Task: estimate the r²SCAN result for NbAmYb2O6 (Pc).
Answer: volume 13.3 Å³ per atom

Q: What does r2SCAN + SOC give for C14H10F2O4S2 (P-1)?
A: The valence spin splitting is 0.00 meV, the valence spin splitting coefficient α is 0.00 eV Å, the conduction spin splitting is 0.00 meV and the conduction spin splitting coefficient α is 0.00 eV Å.

Q: What does r2SCAN+rVV10 give for MgY2Se (R-3m)?
A: The interband ε2 (3 eV) is 8.2 and the interband ε2 (5 eV) is 5.3.

Task: estimate the r²SCAN result for AlCu5Ni6 (Immm).
Answer: resistivity times mean free path along worst axis 10.9 ×10⁻¹⁶ Ω m²